Simulation summary

According to r2SCAN, Hf$_2$NbAu (P4/mmm, no. 123) has a volume of 19.5 Å3/atom.

At the r2SCAN level, Mg$_3$Ag$_2$Al (P4/mmm, no. 123) shows a volume of 18.3 Å3/atom.